First-principles data

a-InGaZnO4 (low density, 4.75 g/cc), H on metal at an O vacancy holding two H (charge +2) by r²SCAN (remark: such values missed their lab check, which had only other elements; a learned potential made the glass; some sites include a lasting rearrangement of the glass) -> unsigned quadrupolar coupling C_Q of the ²H nucleus, average of 8 sites 0.064 MHz, ²H quadrupole coupling e²qQ/h (C_Q), smallest magnitude among 8 sites 0.038 MHz, magnitude of the ²H NQCC C_Q, highest of 8 sites 0.082 MHz, ²H NQCC (C_Q) magnitude scatter (1σ, N = 8 sites) 0.016 MHz
amorphous indium gallium zinc oxide with an atomic ratio of In:Ga:Zn = 5:1:6, H on metal at an O vacancy holding two H (charge +2) by LAK on r2SCAN geometries (remark: such values missed their lab check, which had only other elements; a learned potential made the glass; some sites include a lasting rearrangement of the glass) -> unsigned quadrupolar coupling C_Q of the ²H nucleus, average of 4 sites 0.068 MHz, ²H quadrupole coupling e²qQ/h (C_Q), smallest magnitude among 4 sites 0.055 MHz, magnitude of the ²H NQCC C_Q, highest of 4 sites 0.088 MHz, ²H NQCC (C_Q) magnitude scatter (1σ, N = 4 sites) 0.015 MHz
amorphous indium gallium zinc oxide with an atomic ratio of In:Ga:Zn = 1:3:6, hydroxyl's H at an O vacancy holding two H (charge +2) by r²SCAN (remark: such values missed their lab check, which had only other elements; a learned potential made the glass; some sites aren't minima in HSE06; some sites include a lasting rearrangement of the glass) -> unsigned quadrupolar coupling C_Q of the ²H nucleus, average of 4 sites 0.251 MHz, ²H quadrupole coupling e²qQ/h (C_Q), smallest magnitude among 4 sites 0.223 MHz, magnitude of the ²H NQCC C_Q, highest of 4 sites 0.286 MHz, ²H NQCC (C_Q) magnitude scatter (1σ, N = 4 sites) 0.030 MHz
a-In-Ga-O (cation ratio In:Ga = 1:5), H on metal at interstitial H (charge -1) by r²SCAN (remark: such values missed their lab check, which had only other elements; a learned potential made the glass; some sites include a lasting rearrangement of the glass; most sites probably have a lower form) -> unsigned quadrupolar coupling C_Q of the ²H nucleus, average of 8 sites 0.062 MHz, ²H quadrupole coupling e²qQ/h (C_Q), smallest magnitude among 8 sites 0.041 MHz, magnitude of the ²H NQCC C_Q, highest of 8 sites 0.085 MHz, ²H NQCC (C_Q) magnitude scatter (1σ, N = 8 sites) 0.016 MHz